First-principles data

Within r2SCAN+rVV10+SOC, Rh<sub>3</sub>AsP (I2<sub>1</sub>2<sub>1</sub>2<sub>1</sub>) (+1.6% biaxial strain parallel to (100)) is found to have a calculated E<sub>g</sub> of 0.00 eV. Within WC, rhombohedral LaAlO3 (R-3c) (+1% uniaxial strain along [11-20]) is found to have a calculated E<sub>g</sub> of 3.59 eV. When unstrained LaAlO3 (perovskite, R-3c) is measured, the band gap is 5.6 eV. HgZnSe<sub>2</sub> (Pmc2<sub>1</sub>) was studied in DD-r2SCANH, where its calculated E<sub>g</sub> equals 1.06 eV. Within HSE06 hybrid DFT, Sr<sub>2</sub>CaGaN<sub>3</sub> (P4/mmm) (+5.4% shear deformation between [110] and [001]) is found to have a calculated E<sub>g</sub> of 0.42 eV. Within HSE06 hybrid DFT, MgPt<sub>2</sub>In (I4/mmm) is found to have a calculated E<sub>g</sub> of 0.00 eV. AlNbO<sub>4</sub> (F-43m) (at 4 GPa) was studied in HSE06 hybrid DFT, where its calculated E<sub>g</sub> equals 6.63 eV. NbSiAs (P4/nmm) (-1% biaxial strain in the (110) plane) was studied in SG4, where its calculated E<sub>g</sub> equals 0.00 eV. In the lab, unstrained NbSiAs (PbFCl type, P4/nmm) shows a band gap of 0 eV (a metal, no gap). In<sub>2</sub>SiGeO<sub>7</sub> (Imma) was studied in r2SCAN+D3(BJ)-ATM, where its calculated E<sub>g</sub> equals 2.32 eV. Hf3ZrN4Se2 (Cm) was studied in DD-RSH-CAM, where its calculated E<sub>g</sub> equals 1.43 eV. Within HSE12s, TaZrV<sub>2</sub>N<sub>4</sub> (Pmm2) is found to have a calculated E<sub>g</sub> of 0.00 eV. ZrRu<sub>6</sub>Si<sub>4</sub> (P-6m2) was studied in AM05, where its calculated E<sub>g</sub> equals 0.00 eV. TaBTe (R-3m) was studied in HSEsol, where its calculated E<sub>g</sub> equals 0.00 eV. PtAg<sub>5</sub> (P-6m2) was studied in HSE12s, where its calculated E<sub>g</sub> equals 0.00 eV. NiCu<sub>2</sub>Sn<sub>4</sub> (C2/m) was studied in HSE06 hybrid DFT, where its calculated E<sub>g</sub> equals 0.00 eV. Within B3PW91, MgCdSe2 (P-4m2) is found to have a calculated E<sub>g</sub> of 2.63 eV. Within r2SCAN0, Be2Hg2STe3 (Pmm2) (-3% biaxial strain in the (001) plane) is found to have a calculated E<sub>g</sub> of 1.77 eV.